Formula	Symmetry	System	Method	net spin moment [Bohr magnetons per atom]
MnCo2Ni9	P4/mmm	at 4 GPa	r2SCAN	1.18